Computed values

When a sheet of W2S3Te (space group C2/m) (2 layers) is calculated with HSE06+D3(BJ), the calculated band gap is 1.4 eV.
When indium incorporated on the silicon sublattice (In$_{\mathrm{Si}}$) in tetragonal Ni$_{2}$HfSi$_{2}$ (space group I4/mmm) (substitution level 1/10) is calculated with r²SCAN, the density of states within about 0.4 eV of the Fermi level is 0.549 states/eV per atom.
We ran HSE on the (100) face of tetragonal CrV$_{7}$ (space group I4/mmm) (slab thickness = 10.4 Å) (remark: doubtful: it includes the strain energy of another functional's geometry) and found that its surface energy is 2.7 J/m².
When the (001) face of monoclinic lanthanum orthoantimonate (space group C2/c) (slab thickness = 4.1 Å) is calculated with optB88-vdW, the electron affinity is 3.3 eV.
We ran SCAN+rVV10 on monoclinic HgRbF$_{2}$Br (space group P2$_{1}$/m) and found that its mean electron effective mass is 0.63 electron masses.
When rhombohedral AlScGa$_{2}$O$_{6}$ (space group R3) is calculated with TASK, the mean electron effective mass is 0.45 electron masses.
When tetragonal AlPtLaSi$_{2}$ (space group I4mm) is calculated with HSEsol, the density of states within about 0.4 eV of the Fermi level is 0.274 states/eV per atom.
We ran HSE on monoclinic Co$_{2}$Fe (space group C2/m) (remark: doubtful: it includes the strain energy of another functional's geometry) and found that its formation energy is -0.3 eV per atom.